DFT results

1. LaScAl<sub>2</sub> [#123]: r2SCAN lowest zone-centre optic mode frequency (negative when imaginary) 111.3 1/cm
2. Ta4CuAu2 [Cmmm]: r2SCAN calculated density 16.69 g cm⁻³, mean nearest-neighbor separation 2.616 Å, lattice constant a 5.167 Å, b-axis length 8.886 Å, lattice parameter c 5.120 Å, average distance from the Au site to its 12 nearest neighbors 2.816 Å